compound, case, theory, remark, result
"tetragonal SrTiO3(001) (SrO termination), clean at the outset, after O→F exchange of 2.5 O per nm² with 2 F per O removed", "periodic surface cell, 1.21 nm² in area", r2SCAN+rVV10, from a provisional projection, "avg. ICOHP (Sr–O back bonds, intact), before modification, surface Sr binding 2 added F -0.62 eV; average Sr-O back-bond ICOHP after surface modification (unbroken bonds, surface Sr with 2 added F) -0.49 eV"
amorphous InGaZnO4 with 12.0 HBr nm⁻² adsorbed on the clean surface, "periodic surface cell, 1.16 nm² in area", r2SCAN+rVV10, "a rebuilt layer, which a real surface needn't reach; from a provisional projection; one patch of a glass that a learned potential made", "avg. ICOHP (In–O back bonds, intact), before modification, surface In binding 1 added Br -4.60 eV; average In-O back-bond ICOHP after surface modification (unbroken bonds, surface In with 1 added Br) -4.66 eV"